crystal	method	Zr–N bond length in the adsorbate [Å]	C–N bond length in the adsorbate [Å]
Zr(CH3NCH2)/D0_23-ZrAl3(110) (Al-terminated)	rev-vdW-DF2	2.23	1.46